Simulation summary

a free-standing (101) film of 8 cation layers cut from monoclinic (P21/c) HfO2, with 2 H2O taken up on each face per 41 Å² cell | PBEsol on r²SCAN+rVV10 geometries (remark: not checked against measurements; sensitive to the arrangement of H) | absolute difference in E$_{vac}$ between the top and bottom surfaces: 0.01 eV
slab model of the orthorhombic Pca21 ZrO$_2$ (010) surface (free-standing, 6 cation layers), polar axis [001], HCl-covered surfaces (2 HCl/27 Å² each) | r²SCAN on r²SCAN+rVV10 geometries (remark: not checked against measurements; sensitive to the arrangement of H) | absolute difference in E$_{vac}$ between the top and bottom surfaces: 0.00 eV
T-phase (P42/nmc) Hf$_{0.5}$Zr$_{0.5}$O$_2$ (101) film with 5 layers of metal ions and vacuum on both sides, Miller indices referred to a 3.6 × 3.6 × 5.2 Å cell, alternating Hf and Zr planes, 3 H$_2$O adsorbed per 45 Å² cell on each surface | r²SCAN+rVV10 (remark: not checked against measurements; it may have no barrier to the lower form; sensitive to the arrangement of H; only metastable) | absolute difference in E$_{vac}$ between the top and bottom surfaces: 0.29 eV | ionisation energy change ΔIE from the bare film (bulk band-edge reference, two-face average): -1.28 eV